Computed values

1. isolated neutral Kr–Xe atom pair, zero of energy at infinitely separated atoms, lowest electronic state obtained: scalar-relativistic MP2 (remark: the same calculation in r2SCAN missed its lab check on noble gases' repulsion below 80 eV) potential energy of interaction with the atoms 3 Å apart 0.542 eV, potential energy of interaction with the atoms 3.25 Å apart 0.209 eV, potential energy of interaction with the atoms 3.5 Å apart 0.064 eV, potential energy of interaction with the atoms 3.75 Å apart 0.006 eV
2. InGaZnO4 (P2/m), F interstitial, Ga and Zn ordered in rows, charge 0, spin 1/2, about Cs symmetry, nucleus: Ga with 5 O at 1.90 to 2.00 Å, 2.0 Å from the atom with the most spin: r²SCAN on HSE06 geometries C_Q(⁶⁹Ga) 10.4 MHz, net unpaired spin inside the atomic Voronoi polyhedron -0.010 electrons
3. Mo (Im-3m), in biaxial tension in (110), equal strains in the plane, free along its normal: DFT (PBEsol) average in-plane true stress at 0.8% biaxial strain 3.57 GPa, average in-plane true stress at 2% biaxial strain 8.26 GPa, average in-plane true stress at 4% biaxial strain 14.8 GPa, average in-plane true stress at 6% biaxial strain 19.7 GPa, average in-plane true stress at 8% biaxial strain 22.9 GPa, average in-plane true stress at 9% biaxial strain 23.7 GPa
4. a-TiO2 (4.1 OH/nm²), reaction [C2H5O]* + HfCl4 → Cl* + [C2H5O]HfCl3 at a full inhibitor layer of ethanol (bound by EtOH + OH* → C2H5O* + H2O; 4.1 per nm²), cell footprint 1.46 nm², gas pressure set to 10 Pa: transition-state theory on HSE06-D3(BJ)//r²SCAN+rVV10 (remark: not checked against measurements; a higher saddle may lie on the way; no saddle was found; one patch of a glass that a learned potential made; the products lie above the transition state; with estimated vibrations) log10 γ (γ = reaction probability per collision) at 250 °C 0.0
5. O2(a) → 2 O(a) over Ru(10-15) predosed with O to 8.9 atoms/nm², lateral cell area: 1.35 nm²: harmonic transition-state theory on rev-vdW-DF2 (remark: this method missed its lab check on clean surfaces' barriers; the layer rearranges into a higher form than its reference, and a lower one may exist; the search may have missed a lower arrangement of the layer) log10 k_f(200 °C) in s⁻¹ 9.1, log10 k_f(300 °C) in s⁻¹ 9.8, log10 k_f(400 °C) in s⁻¹ 10.3, log10 of the reverse rate coefficient in s⁻¹ per surface site at 300 °C, for unit coverages of the reacting species -7.1
6. rutile TaO2 (P42/mnm), r2SCAN structure: DFT (PBEsol) (remark: the lattice has imaginary phonons at 295 K in one or more functionals) ⟨v_F⟩ 5.84 ×10⁵ m/s
7. e + TiI → Ti+ + I- + e (ion-pair production, gas phase): r²SCAN-D4//ωB97X-D3(BJ) (remark: not checked against measurements) thermodynamic threshold (T = 0 K) 6.86 eV
8. gaseous Zn(SH)⁻, singlet, anion of: (sulfanyl)zinc: ωB97X-D3(BJ) harmonic vibrational wavenumber (mode 1 of 3, in increasing order) 213 cm⁻¹, harmonic vibrational wavenumber (mode 2 of 3, in increasing order) 377 cm⁻¹, harmonic vibrational wavenumber (mode 3 of 3, in increasing order) 2725 cm⁻¹
9. a-In–Ga–Zn–O with cation ratio In:Ga:Zn = 1:2:1, O atom (bonded to 1 In, 2 Ga and 1 Zn; 3.87 Å from the defect) at an O vacancy (charge +2; the missing O was bonded to 1 In, 1 Ga and 1 Zn; nearest metals Zn at 2.1 Å, Ga at 2.7 Å, In at 2.9 Å, Zn at 3.4 Å and Ga at 3.5 Å): LAK on r²SCAN geometries (remark: such values missed their lab check; a learned potential made the glass; includes a lasting rearrangement of the glass) ¹⁷O QCC (C_Q) 4.51 MHz
10. 4H-SiC, F atom occupying a C lattice site, 4H crystal, -1 charged defects at 1E20 cm^-3, F relaxes away from the C h-site, no scattering by free electrons or holes: r²SCAN + T-matrix and Boltzmann transport (remark: this method missed its lab check on dopants that give free carriers) average phonon-defect scattering rate at 2 THz due to the mass difference only 0.0044 ns⁻¹, average phonon-defect scattering rate at 3 THz due to the mass difference only 0.023 ns⁻¹, average phonon-defect scattering rate at 4 THz due to the mass difference only 0.075 ns⁻¹, average phonon-defect scattering rate at 6 THz due to the mass difference only 0.44 ns⁻¹, average phonon-defect scattering rate at 8 THz due to the mass difference only 2.4 ns⁻¹, average phonon-defect scattering rate at 12 THz due to the mass difference only 2.5 ns⁻¹
11. gas-phase reaction Si(tBu)(NMe2)3 → SiH(NMe2)3 + Me2C=CH2: r²SCAN-D4//PBE0-D3(BJ) (remark: not checked against measurements) single-step barrier height in enthalpy at 298 K 334.9 kJ mol⁻¹
12. isolated neutral Zn–Ga atom pair, zero of energy at infinitely separated atoms, lowest electronic state obtained: scalar-relativistic PBE0 (remark: not checked against measurements) potential energy of interaction with the atoms 0.6 Å apart 807.7 eV, potential energy of interaction with the atoms 0.7 Å apart 469.0 eV, potential energy of interaction with the atoms 0.8 Å apart 281.8 eV, potential energy of interaction with the atoms 0.9 Å apart 171.5 eV, potential energy of interaction with the atoms 1 Å apart 102.0 eV, potential energy of interaction with the atoms 1.1 Å apart 62.45 eV
13. amorphous Ga-Zn oxide (Ga:Zn = 1:1), Ga atom (bonded to 4 O; 3.85 Å from the defect) at interstitial H (charge -1; as H on metal; nearest metals Ga at 1.6 Å, Ga at 2.2 Å, Ga at 3.0 Å, Zn at 3.1 Å and Zn at 3.3 Å): LAK on r²SCAN geometries (remark: such values missed their lab check; a learned potential made the glass; usually not the lowest form at this charge) nuclear quadrupole coupling constant C_Q of ⁷¹Ga -7.4 MHz
14. B substitution for Si at the (113) TB of C54 TiSi2, substituting on the most open Si site, one solute atom per 0.72 nm², with a the shortest axis and c the longest: DFT (r2SCAN) (remark: not checked against measurements; the solute relaxes over 1 Å off that site) segregation energy from substitutional solution in the TiSi2 bulk (negative when the solute is bound) -0.83 eV
15. gaseous GaCl2(PH3), name: dichloro(phosphine)gallium: B2GP-PLYP-D3(BJ)//ωB97X-D3(BJ) (remark: not checked against measurements) first vertical ionization energy 7.93 eV, adiabatic ionisation energy 6.64 eV, E(neutral) − E(anion) with both at the neutral equilibrium geometry 1.61 eV, adiabatic EA (anion relaxes to weakly associated fragments) 2.67 eV, vertical electron detachment energy of the weakly bound anionic fragment complex 3.59 eV
16. diffusion of the Ni vacancy along the Σ5 (310)[001] symmetric tilt grain boundary in CsCl-type NiAl: DFT (r2SCAN) (remark: not checked against measurements) ΔE_seg (reference: same defect in bulk NiAl, negative = segregation favored) -0.07 eV
17. hydroxylated monoclinic ZrO2(-111), with 4.5 bridging OH per nm², carrying the product of O-H* + MoO2Cl2 → O-MoO2Cl* + HCl, reaction MoO2Cl* + H2 → MoHO2* + HCl, 1.33 nm² cell: r²SCAN+rVV10 (remark: the precursor's own reaction is doubtful) H–Cl separation at the saddle point for the bond that forms 1.43 Å, Mo–H separation at the saddle point for the bond that forms 1.82 Å, H-H distance at the transition state, for a bond that the reaction breaks 1.18 Å, d_TS(Mo–Cl) of the bond cleaved in the reaction 2.99 Å, lower bound on ν_imag of the transition state 168 cm⁻¹, ΔE_ZPE of the transition state with respect to the isolated reactants 0.07 eV
18. unpassivated ZrN(100) surface, etch step *NH + HCl(g) → Cl (on 1 Zr) + *NH-H (HCl splitting its H-Cl bond; once the site has reacted with 1 HCl), A = 1.36 nm² per surface cell: r²SCAN+rVV10 nitrogen-hydrogen distance in the transition-state geometry, for the bond that forms 1.66 Å, r(Cl-H) at the TS, bond broken 1.40 Å, minimum possible magnitude of the TS imaginary frequency 243 cm⁻¹
19. amorphous In-Ga-Zn oxide (In:Ga:Zn = 3:2:1), In atom (with a share of the trapped electrons; neighbours O at 2.13, 2.16, 2.16, 2.29 and 2.30 Å; nearest metal Zn at 2.89 Å; 2.92 Å from the defect) at an O vacancy holding one H (charge -1; as H on metal; the missing O was bonded to 2 In and 2 Ga; nearest metals In at 2.0 Å, In at 2.3 Å, Ga at 2.3 Å, Ga at 2.3 Å and In at 2.9 Å): HSE06 ΔSCF on r²SCAN geometries (remark: not checked against measurements; a learned potential made the glass; it may ionize in a larger cell; metals trap two of the electrons, and in HSE06 such forms are almost never as stable as charge +1; without the cell's charged background, about 0.2 eV higher per unit of positive charge) indium 3d core-level binding energy minus its mean value in the film without defects -0.87 eV
20. a bilayer of α-In2Se3-type Ga2Se3 (fourfold side up) on α-In2Se3-type Ga2Se3 (fourfold side down) in AbBcA BaCcB stacking, sites lettered from the bottom, anions in capitals: rev-vdW-DF2 with spin-orbit coupling (remark: not checked against measurements) interlayer electrostatic potential difference (top minus bottom, averaged over each layer's atoms) 52.1 mV
21. Ruddlesden-Popper Ca3Sn2O7, stress-free, space group Cmc21, the ideal Ruddlesden-Popper cell's axes a ≤ b: PBEsol on r²SCAN+rVV10 geometries (remark: this method missed its lab check) ion-clamped dielectric constant in the a direction 4.13, high-frequency dielectric constant along b 4.13, optical dielectric constant along the c axis 4.04
22. the reaction CHCHC(O)CHCCHC* → CCHCCHCO* + C2H2* on Ni(111): harmonic transition-state theory on RPBE//rev-vdW-DF2 log10 k_f(200 °C) in s⁻¹ 6.9, log10 k_f(300 °C) in s⁻¹ 8.0, log10 k_f(400 °C) in s⁻¹ 8.8, log10 of the reverse rate coefficient in s⁻¹ per surface site at 300 °C, for unit coverages of the reacting species 3.3
23. 2H-AlN, C atom occupying a N lattice site, charge state 0, 1 unpaired electron, isotropic average: HSE06 (partly with r²SCAN force constants) + T-matrix and Boltzmann transport (remark: the same calculation in r2SCAN missed its lab check; leaves out scattering by the defect's spin or reorientation; from a small supercell, whose images affect the defect strongly) critical defect concentration for a 10% drop in κ_L at room temperature 5.4e+18 cm^-3, critical defect concentration for a 50% drop in κ_L at room temperature 7.5e+19 cm^-3
24. SrOs2P2 (I4/mmm), structure optimized with r2SCAN: r²SCAN + SOC + Boltzmann transport with a constant mean free path (remark: the same calculation in r2SCAN missed its lab check) ordinary Hall coefficient R_0 at 295 K in a weak field parallel to a (negative for electron-like carriers) 2.90 ×10⁻¹⁰ m³/C, weak-field ordinary Hall constant at 295 K for a c-axis field (positive if hole-like) -1.47 ×10⁻¹⁰ m³/C, ordinary Hall coefficient R_0 in the weak-field limit at 295 K, averaged over directions (negative for electron-like carriers) 1.44 ×10⁻¹⁰ m³/C